Computed values

- As4S3Se3 in No. 8, freestanding sheet, 3-layer: PBE+D3(BJ) mean nearest-neighbor separation 2.433 Å, thickness excluding van der Waals radii 18.69 Å, mean interlayer distance 6.507 Å
- Ti3Ta3Ru4Cu2(10-10) surface in No. 164, 11.4 Å thick film: PBE mean nearest-neighbor separation 2.588 Å, vertical distance between the film's topmost and bottommost nuclei 10.06 Å, shortest nearest-neighbor distance 2.480 Å